DFT results

formula & symmetry & case & method & remark & result \\
\hline
Ti3Ge & Cmcm & - & r²SCAN & - & volume 16.7 Å³ per atom \\
(001) NiNbF8 surface & P-1 & - & r2SCAN+rVV10 & - & semilocal ionisation energy 8.92 eV; semilocal electron affinity 8.12 eV \\
Rh2InSn3 & Fmm2 & - & r²SCAN & - & bulk modulus 121 GPa \\
Y6In2HfN9 & P-31m & - & r²SCAN & - & shear modulus 111 GPa; Young's modulus 278 GPa \\
Ba3Cu2In2O5Se2 & I4/mmm & - & r²SCAN & - & magnetic moment 0.00 μB per atom \\
CsPd2Te3 & R-3m & - & r²SCAN & - & density 5.97 g/cm³; energy above competing phases -1 meV/atom; cohesive energy 3.28 eV/atom \\
(11-20) Ca4IrO6 surface & R-3c & slab: large & learned potential, on a structure that it relaxed and DFT didn't & - & adsorption energy of N2 by a learned potential, on a structure that it relaxed and DFT didn't -0.24 eV \\
(001) Ag2CdSnSe3S surface & Cm & - & r2SCAN+rVV10 & may be polar & surface energy 0.88 J/m² \\